DFT results

Mg$_{5}$Zr (C2/m, monoclinic) / r²SCAN / C11: 70.3 GPa / C12: 38.9 GPa / C13: 33.0 GPa / C22: 88.1 GPa / C23: 11.3 GPa / C33: 101 GPa
CsVH$_{2}$Cl$_{8}$ (C2/m, monoclinic) / r2SCAN+rVV10 / size of the V NMR quadrupolar coupling C$_{Q}$: 0.818 MHz / position of the highest-frequency peak in the vanadium NQR spectrum: 0.162 MHz / principal EFG component V$_{zz}$ at the H site: 1.97 ×10²¹ V/m² / (V$_{xx}$ − V$_{yy}$)/V$_{zz}$ at the H site: 0.00 / size of the H NMR quadrupolar coupling C$_{Q}$: 0.136 MHz / position of the highest-frequency peak in the hydrogen NQR spectrum: 0.102 MHz
Rb$_{3}$BAs$_{2}$ (C2/c, monoclinic) / r2SCAN+rVV10 / m$_{e}$* (4° from c*): 0.48 m0 / m$_{e}$* at 4° from a: 0.54 m0 / electron effective mass along b: 0.57 m0
Y3Mg3RhPt2 (P-62m) / r²SCAN / CIELAB lightness L*: 77 / CIELAB a*: 4 / color parameter b*: 4 / chroma (C*$_{ab}$): 6
Sc2TeS2 (Immm) / r2SCAN+rVV10 / average volume per atom: 24.8 Å³ per atom
gadolinium titanate (Gd$_{2}$Ti$_{2}$O$_{7}$) (C2/m, monoclinic) / r²SCAN / Pugh's ratio B/G: 3.59 / longitudinal sound velocity: 5.60 km/s / sound velocity v$_{T}$ (shear mode): 2.52 km/s / v$_{m}$: 2.85 km/s / Θ$_{D}$: 342 K / minimum lattice thermal conductivity: 0.97 W m-1 K-1
Ti$_{5}$W (P$\bar{6}$2m, hexagonal) / r²SCAN / average QTAIM atomic volume of Ti: 14.0 Å^3 / average QTAIM atomic volume of W: 32.0 Å^3
Sc$_{10}$C$_{3}$Sb$_{4}$ (I4/mmm, tetragonal) / r²SCAN / average interband contribution to Im(ε) in the 800–2500 nm range: 22
WMoTe3Se (P3m1) / r2SCAN+rVV10 / tellurium 5p occupation number per atom: 4.1 / occupied Te 5p band center relative to the valence band maximum: -3.27 eV / selenium 4p occupation number per atom: 4.2 / occupied Se 4p band center relative to the valence band maximum: -3.84 eV
Ba$_{5}$V$_{5}$O$_{14}$ (C2, monoclinic) / r2SCAN+U / VB effective density of states at 300 K: 7.8e+19 cm⁻³ / VB1–VB2 splitting in the spin channel of the VBM: 0.06 eV / energy spacing ΔE between the α- and β-spin valence-band tops: 2.20 eV
BaVP (P4/nmm, tetragonal) / r2SCAN+rVV10 / size of the V NMR quadrupolar coupling C$_{Q}$: 0.583 MHz / position of the highest-frequency peak in the vanadium NQR spectrum: 0.125 MHz / principal EFG component V$_{zz}$ at the P site: 0.01 ×10²¹ V/m²
Sc2ZrIr3 (Cmmm) / r²SCAN / CIELAB lightness L*: 74 / CIELAB a*: 6 / color parameter b*: 7 / chroma (C*$_{ab}$): 9
VMo$_{5}$Si$_{2}$ (P$\bar{4}$m2, tetragonal) / r²SCAN / 400–700 nm absorption cross section per volume of a sphere in water in the small-particle limit: 8.5 μm²/μm³ / 700–1350 nm absorption cross section per volume of a sphere in water in the small-particle limit: 3.5 μm²/μm³
KAg2F3 (Cmc21) / r²SCAN / r²SCAN energy gap without spin-orbit interaction: 1.18 eV
ZrRuPdGa (I$\bar{4}$m2, tetragonal) / r²SCAN / ΔH$_{f}$: -0.67 eV/atom
HfZrPd (I4mm) / r²SCAN / ΔH$_{f}$: -0.51 eV/atom
La$_{7}$Bi$_{2}$SbN$_{2}$ (I4/mmm, tetragonal) / r2SCAN+rVV10 / size of the Sb NMR quadrupolar coupling C$_{Q}$: 12.7 MHz / position of the highest-frequency peak in the antimony NQR spectrum: 3.80 MHz / principal EFG component V$_{zz}$ at the N site: 0.14 ×10²¹ V/m² / (V$_{xx}$ − V$_{yy}$)/V$_{zz}$ at the N site: 0.00 / size of the N NMR quadrupolar coupling C$_{Q}$: 0.069 MHz / position of the highest-frequency peak in the nitrogen NQR spectrum: 0.052 MHz
Mn$_{2}$CoZn (P4mm, tetragonal) / r²SCAN / plasma frequency: 4.14 eV / square root of the mean-square Fermi velocity: 4.91 ×10⁵ m/s / ρλ: 14.4 ×10⁻¹⁶ Ω m² / smallest principal plasma frequency: 3.73 eV / ħω_p (max): 4.33 eV / ρ × λ (best axis): 13.0 ×10⁻¹⁶ Ω m²
Cs2BaPu3O12 (P-1) / r²SCAN / energy above the convex hull: 1 meV per atom / crystal binding energy relative to isolated atoms: 5.24 eV/atom / theoretical density: 6.75 g/cc / formation enthalpy with spin-orbit coupling: -2.703 eV/atom
TlSrSCl (R3m, rhombohedral) / r2SCAN+rVV10 / splitting of the top two valence bands: 0.55 eV
SrTa$_{2}$S$_{6}$ (C2/m, monoclinic) / r2SCAN+rVV10 shifted to the HSE06 gap / refractive index at 589 nm for light polarized nearly perpendicular to the ab plane: 2.95 / real part of the refractive index at 589 nm with the electric field 9° off the a axis: 3.35 / refractive index along the b axis at 589 nm: 3.38
ordered MgSe$_{0.5}$S$_{0.5}$ (P$\bar{4}$m2, tetragonal) / r²SCAN / m* of holes parallel to the (001) plane: 0.98 m0 / effective mass of holes in the c direction: 2.4 m0
SrGeF (R$\bar{3}$m, rhombohedral) / r2SCAN shifted to the HSE06 gap / real part of the refractive index at 589 nm with the electric field perpendicular to c: 3.75 / refractive index for 589 nm light polarised parallel to the c-axis: 2.92
TaFe$_{2}$B$_{2}$ (I4/mmm, tetragonal) / r2SCAN + SOC / spin magnetization: 1.00 T